Task: estimate the DFT-PBEsol result for a hexagonal LaAg$_3$In$_2$(10$\bar{1}$0) slab [P6$_3$/mmc] (d$_{slab}$ = 8.3 Å) (remark: doubtful).
Answer: density of states within about 0.2 eV of the Fermi level 0.524 states/eV per atom

Task: estimate the vdW-DF-cx result for a hexagonal LaIr(10$\bar{1}$0) slab [P6$_3$/mmc] (d$_{slab}$ = 7.7 Å) (remark: doubtful: it includes the strain energy of another functional's geometry).
Answer: surface energy 1.4 J/m²

Q: What does r2SCAN+D3(BJ) give for a nanosheet of monoclinic ThBrCl [P2$_1$/m] (2-layer)?
A: The cleavage energy is 0.3 J/m².

Task: estimate the DFT (LDA) result for a monoclinic Ga$_2$SSe$_2$(010) slab [Cm] (d$_{slab}$ = 11.3 Å).
Answer: ionization potential 6.1 eV

Task: estimate the BEEF-vdW result for a neutral vacancy on the W sublattice (next to 4 Mo and 4 W) in orthorhombic TaW$_2$Mo [Pmmm] (32-atom supercell, elemental reference states) (remark: doubtful: it includes the strain energy of another functional's geometry).
Answer: defect formation energy 4.6 eV

Task: estimate the DFT-PBEsol result for a monoclinic Ag$_2$CdSiS$_3$Se(010) slab [Cm] (d$_{slab}$ = 3.9 Å).
Answer: ionization potential 5.6 eV

Q: What does DFT-HSE06 give for Nb-site Ti (next to 8 Nb) in cubic Nb$_3$Ru [Fm$\bar{3}$m] (1-in-24 replacement)?
A: The substitution energy is 0.3 eV.

Q: What does mBJ give for cubic K$_3$NaNb$_4$O$_{12}$ [Im$\bar{3}$m] (remark: doubtful)?
A: The mean electron mass is 0.50 electron masses.

Q: What does DFT (LDA) give for a tetragonal Ta$_2$NbO$_6$(101) slab [P4$_2$/mnm] (d$_{slab}$ = 8.6 Å) (remark: doubtful: it includes the strain energy of another functional's geometry)?
A: The surface energy is 2.0 J/m².

Task: estimate the DFT (LDA) result for a trigonal ZrTi$_3$C$_2$S$_2$(11$\bar{2}$0) slab [P3m1] (d$_{slab}$ = 4.8 Å) (remark: doubtful: it includes the strain energy of another functional's geometry).
Answer: surface energy 2.7 J/m²

Task: estimate the DFT (LDA) result for Cl-site F in tetragonal Cs$_2$NbClI$_5$ [I4mm] (1-in-4 replacement).
Answer: density of states within about 0.4 eV of the Fermi level 0.762 states/eV per atom

Task: estimate the HSE12 result for a ullmannite-type IrBiTe(001) slab (d$_{slab}$ = 13.0 Å) (remark: doubtful: it includes the strain energy of another functional's geometry).
Answer: surface energy 1.0 J/m²

Task: estimate the r2SCAN+SOC result for neutral interstitial Cu in trigonal Y$_3$NiCu$_2$Al$_3$ [P31m] (27-atom supercell, elemental reference states) (remark: doubtful: it includes the strain energy of another functional's geometry).
Answer: defect formation energy 1.5 eV

Q: What does DFT-r2SCAN give for Au-site Ag (site 2 of 2) in monoclinic Au$_3$O$_4$ [P2$_1$/c] (1-in-12 replacement)?
A: The lattice constant a is 3.940 Å, the lattice constant b is 9.059 Å, the lattice constant c is 5.708 Å, the mean distance from the doped site to its 4 nearest neighbours is 2.227 Å and the change in volume per atom is -0.613 %.

Task: estimate the vdW-DF-cx result for a trigonal KLiHgF$_6$(11$\bar{2}$0) slab [P312] (d$_{slab}$ = 5.4 Å).
Answer: surface energy 0.4 J/m²

Task: estimate the DFT-r2SCAN result for the (100) surface of GaAlBAs3 [Imm2] (5.6 Å film) (remark: doubtful).
Answer: work function 5.1 eV